Computed values

[r2SCAN] Y₂Co₃Ru₃B₄ (P2/m): modulus of elasticity in shear = 117 GPa, E-modulus = 297 GPa
[r2SCAN] SrCu₃O₄ (Cmmm), (001) face: r²SCAN adsorption energy of H₂O = -0.85 eV, r²SCAN adsorption energy of NH₃ = -0.75 eV, adsorption energy of H₂O relative to that of NH₃ at the r²SCAN level = -0.096 eV
[QSGW with the vertex] BaTe₂O₆ (Cmcm): bandgap E_g (QSGW + vertex) = 4.47 eV, minimum direct band gap from QSGW with vertex corrections = 5.13 eV
[rev-vdW-DF2] BiSbTe₃ (P2/m): cell volume per atom = 33.9 Å3/atom
[r2SCAN+rVV10] Sc₃Te₂S₂ (R3̄m): modulus of elasticity in shear = 30 GPa, E-modulus = 73 GPa
[r2SCAN] Zr₄CoCu (P4/mcc), (110) face: E_vac − E_F = 3.25 eV
[r2SCAN] Fe₅Al₄Si (C2/m), (311̄) face: surface formation energy = 1.63 J/m^2
[HSE06, as a correction to r2SCAN] palmierite-type Ba₃Nb₂O₈, (101̄1) face (remark: about 1.4 eV more on a face of like energy; the crystal distorts in a learned potential): E_vac − E_VBM (HSE06) = 5.79 eV, electron affinity χ calculated with HSE06 = -0.35 eV